AlSeI (No. 12), point defect Bi_Se, 1 out of 12 | HSE06+D3(BJ) | calculated widest band gap in the vicinity of the Fermi level: 1.157 eV | calculated energy separation between the highest filled and lowest empty states: 1.152 eV | cell spin magnetic moment: 1 μ_B | maximum site-projected spin moment: 0.293 μ_B
Mg2Zn5S7 (No. 160), point defect Li_Mg (site 2 of 2), 1 out of 6 | HSE06 | calculated widest band gap in the vicinity of the Fermi level: 3.542 eV | calculated energy separation between the highest filled and lowest empty states: 0.000 eV
15R-SiC, point defect Cr_Si (site 5 of 5), 1 out of 35 | DD-RSH-CAM | calculated widest band gap in the vicinity of the Fermi level: 2.843 eV | calculated energy separation between the highest filled and lowest empty states: 2.843 eV | cell spin magnetic moment: 2 μ_B | maximum site-projected spin moment: 2.199 μ_B; vs observed: undoped SiC (15R, R3m): band gap = 3.0 eV (indirect)
Ca4Al6O13 (I-43m), Fe substituting for Al, 1 in 12 | HSE06 | calculated widest band gap in the vicinity of the Fermi level: 5.098 eV | calculated energy separation between the highest filled and lowest empty states: 5.098 eV | cell spin magnetic moment: 5 μ_B | maximum site-projected spin moment: 3.978 μ_B